The reaction [C2H3O2]* + AlMe2(OiPr) → Me* + [C2H3O2]AlMe(OiPr)* (AlMe2(OiPr) = isopropoxodimethylaluminium) at a full inhibitor layer of acetic acid (bound by AcOH → C2H3O2* + ½ H2; 7.6 per nm²) on bare Ru(0001) (1.57 nm² cell, gas at 10 Pa) was studied in transition-state theory on rev-vdW-DF2//r2SCAN+rVV10 (remark: not checked against measurements; the product can fall back, so it assumes a further step that takes 1 s; with estimated vibrations), where its log10 of the net rate per site in s⁻¹, ignoring competing reactions (150 °C) equals -14.7, its log10 of the net rate per site in s⁻¹, ignoring competing reactions (250 °C) equals -12.4 and its log10 of the net rate per site in s⁻¹, ignoring competing reactions (350 °C) equals -11.6.

Within transition-state theory on rev-vdW-DF2//r2SCAN+rVV10, the reaction [C6H14Si]H* + RuO4 → [C6H14Si]ORuO2(OH)* at a full inhibitor layer of butyl(dimethylamino)dimethylsilane (bound by SiMe2(nBu)(NMe2) + H* → SiC6H15* + C2H7N; 0.7 per nm²) on methylated amorphous SiO2 (a model of SiOCH), with 2.8 Si-CH3 and 1.4 OH per nm² (1.45 nm² cell, gas at 10 Pa) (remark: not checked against measurements; one patch of a glass that a learned potential made; the slab may have a lower form; with estimated vibrations) is found to have a log10 of the net rate per site in s⁻¹, ignoring competing reactions (150 °C) of -5.6, a log10 of the net rate per site in s⁻¹, ignoring competing reactions (250 °C) of -4.7 and a log10 of the net rate per site in s⁻¹, ignoring competing reactions (350 °C) of -5.8.

Within transition-state theory on r2SCAN+rVV10, the reaction O-H* + RuCpEt(CO)2 → O-RuEt(CO)2* + CpH (RuCpEt(CO)2 = dicarbonyl(cyclopentadienyl)(ethyl)ruthenium) on O-terminated TiN(111) with 1 ML O on the sites of the next N layer and H on 1/3 of the O atoms (0.93 nm² supercell, gas pressure 10 Pa) (remark: this method missed its lab check on sticking probabilities; from a constrained structure, not a true saddle; with estimated vibrations) is found to have a log10 of the net rate per site in s⁻¹, ignoring competing reactions (150 °C) of -11.6, a log10 of the net rate per site in s⁻¹, ignoring competing reactions (250 °C) of -9.9, a log10 of the net rate per site in s⁻¹, ignoring competing reactions (350 °C) of -8.7 and a log10 of the net rate per site in s⁻¹, ignoring competing reactions (450 °C) of -7.8.

The reaction [C2H5S]* + MoO2Cl2 → Cl* + [C2H5S]MoO2Cl at a full inhibitor layer of ethanethiol (bound by EtSH + OH* → C2H5S* + H2O; 4.5 per nm²), less one molecule per cell, on amorphous Al2O3 with 7.2 OH per nm² (1.11 nm² cell, gas at 10 Pa) was studied in transition-state theory on HSE06-D3(BJ)//r2SCAN+rVV10 (remark: not checked against measurements; one patch of a glass that a learned potential made; the slab has a lower form; with estimated vibrations), where its log10 of the net rate per site in s⁻¹, ignoring competing reactions (250 °C) equals 3.7, its log10 of the net rate per site in s⁻¹, ignoring competing reactions (400 °C) equals 2.6 and its log10 of the net rate per site in s⁻¹, ignoring competing reactions (550 °C) equals 1.8.